{"compound": "NiCuSb2", "space_group": "P-3m1", "method": "PBEsol + Boltzmann transport", "remark": "the same calculation in r2SCAN missed its lab check", "phonon-limited resistivity at 673 K (along a) [μΩ cm]": 17.5, "phonon-limited resistivity at 673 K (along c) [μΩ cm]": 29.4, "phonon-limited resistivity at 673 K (averaged over directions) [μΩ cm]": 20.3}
{"compound": "tetragonal pentatungsten trisilicide", "method": "PBEsol + Boltzmann transport", "remark": "the same calculation in r2SCAN missed its lab check; the mean free path is too short for Boltzmann transport to be reliable", "phonon-limited resistivity at 673 K (along a) [μΩ cm]": 111, "phonon-limited resistivity at 673 K (along c) [μΩ cm]": 135, "phonon-limited resistivity at 673 K (averaged over directions) [μΩ cm]": 118}
{"compound": "B19 AuCd", "space_group": "Pmma", "method": "r2SCAN + Boltzmann transport", "remark": "this method missed its lab check", "phonon-limited resistivity at 673 K (along a) [μΩ cm]": 15.7, "phonon-limited resistivity at 673 K (along b) [μΩ cm]": 19.0, "phonon-limited resistivity at 673 K (along c) [μΩ cm]": 18.6, "phonon-limited resistivity at 673 K (averaged over directions) [μΩ cm]": 17.7}
{"compound": "Pd2In3", "space_group": "P-3m1", "method": "PBEsol + Boltzmann transport", "remark": "the same calculation in r2SCAN missed its lab check", "phonon-limited resistivity at 673 K (along a) [μΩ cm]": 18.3, "phonon-limited resistivity at 673 K (along c) [μΩ cm]": 28.0, "phonon-limited resistivity at 673 K (averaged over directions) [μΩ cm]": 20.7}